Simulation summary

Compound & Symmetry & System & Functional & Electronic density of states near the Fermi level (within about 0.2 eV) [states/eV per atom] & Elastic strain energy [meV atom⁻¹] & ⟨σ$_∥$⟩ (tension positive) [GPa] \\
\hline
Sc$_4$As$_3$S & Cmmm, No. 65 & +2% (001) biaxial strain, out-of-plane dimension fixed & LDA & 0.245 & 10.85 & 4.515 \\